Computed values

At the PBEsol level, cubic In₃Ni₂Sn [Pn3̄m, cubic] shows a volume of 19 Å³/atom. According to HSE06, trigonal CoNi₂Si₃V₃ [P3m1, trigonal] has a density of states within about 0.2 eV of the Fermi level of 0.385 states/eV per atom. According to r²SCAN, Hᵢ⁰ in rhombohedral C₂Zr₃ [R3̄m, rhombohedral] (35-atom simulation cell) has a density of states within about 0.4 eV of the Fermi level of 0.489 states/eV per atom. At the r2SCAN0 level, trigonal HgS₂SeZn₂ [P3m1, trigonal] shows a calculated widest gap near the Fermi level of 2.530 eV and a calculated gap between filled and empty levels of 2.530 eV. According to PBEsol, Al_Li in layered lithium niobite (1 in every 8 substituted) has a substitution energy of 3.7 eV. According to PET-OMat-S (machine-learned potential), monoclinic Cd₂PbSn₂Te₅ [Cm, monoclinic] (remark: doubtful: the cell and its end members may not have kept one structure) has an energy of mixing from PbSn4Te5 and PbCd4Te5 in the I4/m structure of -0.889 meV/atom. At the LDA level, a (112̄0)-oriented surface of hexagonal GePdTi [P6₃mc, hexagonal] (t_film = 8.4 Å) (remark: doubtful: it includes the strain energy of another functional's geometry) shows a surface energy of 2.1 J/m2. According to r2SCAN+D3(BJ), Ge_In (site 4 of 5) in monoclinic ordered In₀.₈₇₅Ga₀.₁₂₅P₀.₇₅Sb₀.₂₅ [Cm, monoclinic] (1 in every 14 substituted) (remark: doubtful) has a substitution energy of 1.4 eV. At the r2SCAN+rVV10 level, Pb_Sn in C15b Cu₄MgSn (1 in every 4 substituted) (remark: doubtful: it includes the strain energy of another functional's geometry) shows a substitution energy of 0.6 eV. According to mBEEF, monoclinic Ba₂Br₂HgO₂ [C2/m, monoclinic] has a mean electron mass of 0.65 m_e. According to HISS, the (100) surface of Rb2NiBr5 [I4mm] (18.6 Å film) has a largest spin moment on one atom of 1.300 μB. At the HSE06 level, monoclinic AlGa₅N₅P [Cm, monoclinic] shows a calculated widest gap near the Fermi level of 0.818 eV and a calculated gap between filled and empty levels of 0.818 eV. At the PBEsol level, Ru_Fe in hexagonal FeNi₃ [P6₃/mmc, hexagonal] (1 in every 6 substituted) shows a substitution energy of 0.8 eV. At the HSE06+D3(BJ) level, V_Te⁰ (next to 3 Zr) in trigonal ordered Zr₀.₅Ti₀.₅SeTe [P3m1, trigonal] (24-atom supercell, elemental reference states) (remark: doubtful: it includes the strain energy of another functional's geometry) shows a defect formation energy of 3.6 eV. According to r²SCAN, tetragonal Au₅LaY₄ [P4/mmm, tetragonal] has a density of states within about 0.2 eV of the Fermi level of 0.611 states/eV per atom. According to optPBE-vdW, Sr_Cs (5-fold site) in triclinic Cs₃MnO₃ [P1, triclinic] (1 in every 12 substituted) (remark: doubtful: it includes the strain energy of another functional's geometry) has a substitution energy of -0.7 eV. According to MS-PBEl, Sn3Cd2S5 [C2/m] (remark: doubtful: the gap is so narrow that the bands may be inverted) has a hole mass (harmonic mean over directions) of 0.200 m_e. At the r²SCAN level, cubic HfPdRhSn [F4̄3m, cubic] shows a volume of 17 Å³/atom. At the PBEsol level, cubic AuBiPdPt [F4̄3m, cubic] shows a lattice constant a of 6.598 Å. At the HSE06 level, the (010) surface of Cs2HfCl4Br2 [C2/m] (14.7 Å film) shows a surface energy of 0.1 J/m2. At the PBEsol level, Rh_P⁰ (site 2 of 2) in triclinic AsPRh [P1, triclinic] (36-atom supercell, elemental reference states) shows a defect formation energy of 2.7 eV. At the HSE06 level, a (110)-oriented surface of orthorhombic Sn₂SrTe₃ [Pmc2₁, orthorhombic] (t_film = 4.0 Å) shows a calculated band gap of 1.8 eV. At the r²SCAN level, tetragonal Au₄CaPt₂ [I4/mmm, tetragonal] shows a bulk modulus of 145 GPa. According to HSE06, tetragonal Cs₂F₄V [I4/mmm, tetragonal] (remark: not the ground state) has a volume of 20 Å³/atom.